First-principles data

Calculations on a complex of an interstitial F atom and a substitutional S atom in diamond-cubic Ge (net magnetization 1 μB (q = 0), 0 μB (q = -1)) with DD-r2SCAN (remark: one charge is never the lowest (negative U); it has rearranged away from the named sites; one vibration describes it poorly; such values missed their lab check) yield a Huang–Rhys S of the final charge state 0 after a vertical transition at the geometry of charge state -1 of 43, an effective vibrational energy ħΩ of the charge 0 state along the 0/-1 configuration coordinate of 10 meV, an effective vibrational energy ħΩ of the charge -1 state along the 0/-1 configuration coordinate of 15 meV and a PL band width W(0 K) for hole capture by the -1 state of 0.11 eV.

Calculations on an In atom (bonded to 5 O and 1 H; to 6 O without the defect; 2.08 Å from the defect) at an O vacancy with one H 3.3 Å away (charge -1; as H on metal; the missing O was bonded to 3 In and 1 Zn; the metals nearest to the vacant site are In at 1.7 Å, In at 2.1 Å, In at 2.5 Å, In at 2.7 Å and Zn at 3.7 Å) in In-Ga-Zn oxide (amorphous, 3:1:2 metal atomic ratio) with LAK on r2SCAN geometries (remark: such values missed their lab check, which had only other elements; a learned potential made the glass; it may ionize in a larger cell; metals trap two of the electrons, and in HSE06 such forms are almost never as stable as charge +1) yield a ¹¹⁵In NMR quadrupolar coupling parameter C_Q of -174 MHz.